DFT results

According to DFT (r2SCAN), a (11-20) slab of InO3Sc (space group P3m1) (8.4 Å slab) has a valence band maximum below the vacuum level of 6.1 eV. At the DFT-PBE level, a (100) slab of In3P2Sb (space group Imm2) (8.7 Å slab) shows a valence band maximum below the vacuum level of 5.0 eV. According to HSE06@PBE, an ultrathin sheet of HfS2Se2Zr (space group Cm) (2-layer-thick film) has a valence band maximum below the vacuum level of 6.3 eV. According to PBE+D3(BJ), a sheet of tetradymite-type Sb2SeTe2 (space group R-3m) (3 layers) has a valence band maximum below the vacuum level of 4.6 eV. According to HSE06@PBE, a (11-20) slab of CdPbSeTe (space group R3m) (4.4 Å slab) has a valence band maximum below the vacuum level of 5.7 eV. According to DFT-PBE, the (010) surface of monoclinic Ga2S3 (space group Cc) (9.8 Å film) has a valence band maximum below the vacuum level of 6.2 eV. At the WC level, a (10-10) slab of CdSn2Te3 (space group P-3m1) (15.5 Å slab) shows a valence band maximum below the vacuum level of 4.5 eV. According to SCAN, an ultrathin sheet of HSi4 (bromine replacing the outermost hydrogen) has a valence band maximum below the vacuum level of 5.7 eV.